surface-bound SiCl<sub>3</sub>N(CH<sub>3</sub>)<sub>2</sub> on IrSi (011) in the b < a < c axis setting, Si-terminated by r2SCAN+rVV10//rev-vdW-DF2 (remark: the same calculation in rev-vdW-DF2 missed its lab check) -> adsorption energy (negative values indicate binding) -1.30 eV, ΔE<sub>f</sub> (references: CH<sub>4</sub>(g), NH<sub>3</sub>(g), SiH<sub>4</sub>(g), HCl(g), H<sub>2</sub>(g)) -2.31 eV
InGaZnO4 (P2/m), Si on Ga's site next to a vacancy of Zn, Ga and Zn ordered in rows, charge 0, spin 1/2, about C1 symmetry, nucleus: Zn with 4 O at 1.97 to 1.99 Å, 1.99 Å from the atom with the most spin by PBEsol on HSE06 geometries (remark: this charge is never the stable one) -> ⁶⁷Zn quadrupolar coupling constant C<sub>Q</sub> 8.96 MHz, net unpaired spin inside the atomic Voronoi polyhedron 0.008 electrons